Simulation summary

W2Ti2SSe7 (No. 156) was studied in LDA, where its D(E) averaged from about 0.4 eV below to about 0.4 eV above E_F equals 0.304 states/eV per atom.
Within rVV10, Nb2MoReSe8 (P3m1) (-3% biaxial strain in the (0001) plane) is found to have a D(E) averaged from about 0.4 eV below to about 0.4 eV above E_F of 0.618 states/eV per atom, a total energy per atom referenced to zero strain of 21.82 meV atom⁻¹ and a half-trace of the in-plane stress tensor (compression negative) of -5.019 GPa.
Mn2CoSi3 (Cmmm) (+3% uniaxial strain along [100]) was studied in GGA-PBEsol, where its D(E) averaged from about 0.4 eV below to about 0.4 eV above E_F equals 0.659 states/eV per atom, its highest spin magnetic moment among all atomic sites equals 1.605 μ_B and its uniaxial stress (+ tensile, − compressive) equals 7.270 GPa.
PtCu (Pmmn) was studied in r²SCAN, where its D(E) averaged from about 0.4 eV below to about 0.4 eV above E_F equals 0.557 states/eV per atom.
Cu8U3ScSi8 (No. 107) was studied in HSE, where its D(E) averaged from about 0.4 eV below to about 0.4 eV above E_F equals 0.261 states/eV per atom, its DOS spin polarization near E_F equals 9.40 % and its highest spin magnetic moment among all atomic sites equals 1.989 μ_B.
In9BiNi5 (No. 157) was studied in r2SCAN+rVV10, where its D(E) averaged from about 0.4 eV below to about 0.4 eV above E_F equals 0.411 states/eV per atom.
Sn2CuMgSb4 (No. 82) was studied in GGA-PBEsol, where its D(E) averaged from about 0.4 eV below to about 0.4 eV above E_F equals 0.345 states/eV per atom.
Within LDA, Sn8Ge7Si (P3m1) (+1.5% biaxial strain in the (11-20) plane) is found to have a D(E) averaged from about 0.4 eV below to about 0.4 eV above E_F of 0.146 states/eV per atom.